Computed values

Zn2La3Si3 [Cmcm, #63] by r2SCAN meta-GGA -> Si–Si nearest-neighbor distance 2.35 Å, shortest Zn–Si distance 2.45 Å, shortest La–Si distance 3.07 Å, shortest La–Zn distance 3.15 Å
Tl3BSeS2 [P2_1/m, #11] by r²SCAN+rVV10 -> shortest B–S distance 1.81 Å, shortest B–Se distance 1.99 Å, shortest Tl–S distance 2.98 Å
Zn3Cu2La2 [C2/m, #12] by r2SCAN meta-GGA -> shortest Cu–Zn distance 2.55 Å, shortest La–Cu distance 2.98 Å
SrPdAgGe2 [I-4m2] by r2SCAN meta-GGA -> Ge–Ge nearest-neighbor distance 2.52 Å, shortest Ag–Ge distance 2.59 Å, shortest Pd–Ge distance 2.59 Å, shortest Sr–Ge distance 3.39 Å